| compound | space group | theory | remark | net magnetization [μB per atom] |
|---|---|---|---|---|
| PdSbTi6 | Pm-3 | r²SCAN | - | 0.00 |
| SnTe2 | I4/mcm | r²SCAN+rVV10 | - | 0.00 |
| CaSi2H4I2 | C2/m | rev-vdW-DF2 | - | 0.00 |
| Ca2GePd2 | Fdd2 | r²SCAN | - | 0.00 |
| GeNb4Ni | P4/mcc | r²SCAN | - | 0.00 |
| Mg2InB2 | P63/mmc | r²SCAN | - | 0.00 |
| Cl3H3MgS | Pm | r²SCAN | - | 0.00 |
| Au3KTe2 | P-3m1 | r²SCAN+rVV10 | - | 0.00 |
| Nd4CN3 | Pm-3m | r²SCAN+rVV10 | 4f moments left out | 0.00 |
| KHCO3 | P1 | r²SCAN | - | 0.00 |
| FeNiP4 | P2/m | r²SCAN+rVV10 | the magnetic order is undecided | 0.00 |
| Br2CsFSn | P2_1/c | r²SCAN+rVV10 | - | 0.00 |
| InNa2 | Cmcm | r²SCAN+rVV10 | - | 0.00 |
| Tl2IBr | Fm-3m | HSE06+D3 | - | 0.00 |
| BaRuSb3 | I4mm | r²SCAN+rVV10 | - | 0.00 |
| RbCu3Se2 | P-3m1 | HSE06 | - | 0.00 |
| F6LaPbTl | P3 | PBEsol | - | 0.00 |
| Cl6Pb2Sr | P-62m | vdW-DF-cx | - | 0.00 |
| AlRhSiTh | Cmcm | r²SCAN | - | 0.00 |
| CeO4Se2Th2 | I4mm | r²SCAN | - | 0.00 |
| Co2LiO4 | P2/m | HSE06 | - | 0.00 |
| Br2CuRb | P4_2/m | r²SCAN+rVV10 | - | 0.00 |
| Br12Ca7Hg5O6 | Pm | r²SCAN | - | 0.00 |
| Sr3Au2 | R-3 | PBEsol | - | 0.00 |